formula	space group	system	theory	remark	result
Ba<sub>2</sub>Mn<sub>3</sub>As<sub>2</sub>O<sub>2</sub>(100) slab	I4/mmm	7.8 Å film	TM	not the ground state	workfunction 3.0 eV
Pd<sub>2</sub>Ni<sub>3</sub>GeSi<sub>3</sub>(010) slab	Amm2	21.5 Å film	PBEsol	-	surface energy γ 1.8 J/m^2
Ba2PoMnO6	Fm-3m	(110) surface, 11.6 Å film	r2SCAN	not the ground state	electron affinity 3.8 eV
manganese metal	I-43m	Ag<sub>Mn</sub> (site 4 of 4), 1 in 29	PBEsol	doubtful: the cells may be in different spin or electronic states, so their differences needn't come from the stated change	D(E) averaged from about 0.4 eV below to about 0.4 eV above E<sub>F</sub> 1.308 states/eV per atom; degree of spin polarisation around E<sub>F</sub> 2.91 %; net μ<sub>spin</sub> per cell 6.931 μ_B; maximum local spin moment 2.249 μ_B
AuAg<sub>8</sub>	-	(110) thin film, about 12 Å thick ({100} on the underlying cubic axes), with Cu for the outermost Ag	r2SCAN	-	workfunction 4.3 eV
TaMo<sub>3</sub>S<sub>6</sub>Te<sub>2</sub>	Cm	-	rVV10	-	enthalpy of formation -0.8 eV atom⁻¹
Cd<sub>2</sub>Zn<sub>3</sub>SSe<sub>4</sub>	C2	Mg<sub>Zn</sub> (next to 1 S and 3 Se), 1 in 9	HSE06	-	ΔE<sub>sub</sub> -1.1 eV
PtPd2Ge4	R-3m	(10-11) surface, 13.5 Å film	PBEsol	-	workfunction 4.7 eV
TiMnPd<sub>14</sub>	P4/mmm	neutral V<sub>Pd</sub> (site 2 of 5), 32-atom cell	r2SCAN	-	D(E) averaged from about 0.4 eV below to about 0.4 eV above E<sub>F</sub> 0.976 states/eV per atom; degree of spin polarisation around E<sub>F</sub> -10.81 %; net μ<sub>spin</sub> per cell 11.47 μ_B; maximum local spin moment 4.241 μ_B
Nb3WC4	R-3m	(11-20) surface, 4.7 Å film	HSE12	doubtful: it includes the strain energy of another functional's geometry	surface energy γ 3.3 J/m^2
Gd<sub>3</sub>AlO	C222	Co<sub>Al</sub>, 1 in 6	PBEsol	-	D(E) averaged from about 0.4 eV below to about 0.4 eV above E<sub>F</sub> 0.956 states/eV per atom; degree of spin polarisation around E<sub>F</sub> -1.79 %; net μ<sub>spin</sub> per cell 0.940 μ_B; maximum local spin moment 6.926 μ_B
BaCaZn<sub>2</sub>Sn<sub>2</sub>	Imm2	-	r2SCAN	doubtful: it includes the strain energy of another functional's geometry	enthalpy of formation -0.6 eV atom⁻¹
Pd9AgBi2	P4/mmm	-	r2SCAN	-	unit-cell edge length a 4.055 Å; cell length c 12.13 Å
MnAu2Ga	Fm-3m	neutral Ga vacancy, 32-atom cell	PBEsol+DMFT	-	max. long-lived d moment (PM state) 3.877 μ_B; largest instantaneous d-electron local moment 3.958 μ_B
Zr<sub>6</sub>Mn<sub>7</sub>	R-3m	-	MACE-MPA-0 (machine-learned potential)	-	lowest ω<sub>opt</sub>(Γ) (< 0 if imaginary) 54.71 cm-1
Ga<sub>2</sub>Al<sub>3</sub>As<sub>5</sub>(010) slab	Cm	4.0 Å film	r2SCAN+D3(BJ)	-	calculated minimum direct energy gap 2.263 eV
Ba<sub>2</sub>AuCu(11-20) slab	R3m	6.8 Å film	r2SCAN	-	D(E) averaged from about 0.2 eV below to about 0.2 eV above E<sub>F</sub> 0.646 states/eV per atom
SrAsH	P2<sub>1</sub>/m	neutral V<sub>Sr</sub>, 48-atom cell, from the pure elements	PBEsol	-	E<sub>form</sub> 4.7 eV
Ba<sub>2</sub>SrPd<sub>4</sub>Sn<sub>3</sub>	P-4m2	neutral V<sub>Ba</sub>, 30-atom cell	HSE06	-	D(E) averaged from about 0.4 eV below to about 0.4 eV above E<sub>F</sub> 0.447 states/eV per atom
TiAl2	Cmmm	V substituting for Ti, 1 in 12	MACE-MPA-0 (machine-learned potential)	-	ΔE<sub>sub</sub> 0.7 eV
Sn<sub>2</sub>Si<sub>3</sub>Ge	P2<sub>1</sub>	-	MACE-MPA-0 (machine-learned potential)	-	bulk modulus B<sub>0</sub> 47 GPa
2H-WS2	P63/mmc	La substituting for W, 1 in 8	PBEsol	-	net μ<sub>spin</sub> per cell 0.941 μ_B; maximum local spin moment 0.165 μ_B
zeta-Ti<sub>4</sub>N<sub>3</sub>	-	S<sub>N</sub> (site 2 of 2), 1 in 12	r2SCAN	doubtful: the average over energy may be far from the value at the Fermi level itself, and can even change the other way	D(E) averaged from about 0.4 eV below to about 0.4 eV above E<sub>F</sub> 0.460 states/eV per atom
Fe<sub>2</sub>Co<sub>2</sub>Ni(11-20) slab	R3m	7.4 Å film	HSE06	-	magnetic moment per atom 2.2 μB/atom